First-principles data

Ti₂CSi (space group Pmmn) was studied in PBE, where its crystal density equals 4.236 g/cm^3, its average nearest-neighbour interatomic distance equals 2.189 Å, its cell length a equals 2.996 Å, its b-axis length equals 4.824 Å, its cell length c equals 7.368 Å and its mean radius of the first coordination shell around the titanium site equals 2.312 Å.
Y₂InGaO₆ (space group P-6m2) was studied in r2SCAN, where its directionally averaged hole effective mass (harmonic mean) equals 1.240 m_0.
MoCr₃O₈ (space group Pm) was studied in r2SCAN+rVV10, where its net magnetic moment μ equals 0.6 Bohr magnetons per atom.
Within PBEsol, RbAgCuBr₄ (space group P4₂/mmc) (+2% biaxial strain in the (100) plane) is found to have a density of states N(E) averaged over approximately EF ± 0.4 eV of 0.201 states/eV per atom, a strain energy per atom of 2.272 meV/atom and an average in-plane stress (tensile positive) of 0.487 GPa.